Crystal; Symmetry; Case; Method; Remark; ¹⁴N A-tensor eigenvalue of smallest magnitude [MHz]; Intermediate-magnitude principal value of the ¹⁴N hyperfine tensor [MHz]; ¹⁴N hyperfine A-tensor eigenvalue with the largest absolute value [MHz]; Core polarisation term of the ¹⁴N isotropic HFCC [MHz]
beta-silicon nitride; -; defect pair of antisite Si on the N sublattice and interstitial H (Si_N–H_i), charge +1, spin 1/2, on the N site with 3 Si at a mean 1.74 Å, about Cs symmetry, nucleus: N with 3 Si at 1.75 to 1.77 Å, 2.57 Å from the atom with the most spin, mean of 2 alike; HSE06; this charge is never the stable one; 20.3; 20.5; 39.6; -6.01
sinoite (disilicon dinitride oxide); -; defect pair of antisite N on the O sublattice and interstitial H (N_O–H_i), charge +1, spin 1/2, about Cs symmetry, nucleus: N with 3 Si at 1.70 to 1.74 Å, 2.74 Å from the atom with the most spin, mean of 2 alike; HSE06; -; -1.08; -1.24; 7.32; -2.73
wurtzite aluminum nitride; -; substitutional Ge impurity at the N site (Ge_N), charge 0, spin 1/2, about C1 symmetry, nucleus: N with 4 Al at 1.87 to 1.89 Å, 3.13 Å from the atom with the most spin, mean of 2 alike; HSE06; -; 3.88; 3.93; 8.45; -1.36
α-quartz silica; -; defect pair of a substitutional N impurity at the O site and interstitial Cu (N_O–Cu_i), charge +1, spin 1/2, about C1 symmetry, nucleus: N with 2 Si at 1.68 Å and 1 Cu at 1.82 Å, part of the defect, 1.82 Å from the atom with the most spin; HSE06; -; -3.46; -4.11; 28.3; -10.1
wurtzite gallium nitride; P6_3mc; interstitial H (H_i), charge 0, spin 1/2, about C3v symmetry, nucleus: N with 4 Ga at 1.94 to 1.96 Å, 2.43 Å from the atom with the most spin, mean of 3 alike; HSE06; this charge is never the stable one; 7.09; 7.10; 14.7; -2.23
zinc-blende boron nitride; -; interstitial N (N_i), charge 0, spin 1/2, about D2 symmetry, nucleus: N with 4 B at 1.53 to 1.58 Å, 2.24 Å from the atom with the most spin, mean of 4 alike; HSE06; -; 8.95; 9.01; 15.6; -1.81
β-Ga2O3; C2/m; N on O's site next to N on O's site, charge +1, spin 1/2, on the O site with 3 Ga at a mean 1.87 Å and the O site with 3 Ga at a mean 1.87 Å, about C2h symmetry, nucleus: N with 1 N at 1.37 Å and 3 Ga at 1.97 to 2.30 Å, part of the defect and with the most spin, mean of 2 alike; HSE06; this charge is never the stable one; -3.48; -4.48; 56.5; -19.7